## Ga2Al4P3Sb3 (space group Pm)
GGA-PBEsol results
mean electron effective mass: 0.16 m_e

## PbSnBr4 (space group C2/m)
DFT-LDA results
mean electron effective mass: 0.41 m_e

## Ti3SiO8 (space group Immm)
GGA-PBEsol results
mean electron effective mass: 1.20 m_e

## MnNi2Cl6 (space group C2/m)
rev-vdW-DF2 results
remark: doubtful
mean electron effective mass: 2.35 m_e

## ε-molybdenum trioxide, 2D form, 1-layer slab
vdW-DF-C09 results
mean electron effective mass: 0.64 m_e

## WSSe (space group R3m), sheet, 3 layers
PBE+rVV10L results
remark: doubtful
mean electron effective mass: 0.68 m_e

## Th2SeS5 (space group Pm), sheet, 1 layer
rVV10 results
mean electron effective mass: 0.35 m_e

## Mg3ZnF8 (space group Immm)
r2SCAN meta-GGA results
mean electron effective mass: 0.54 m_e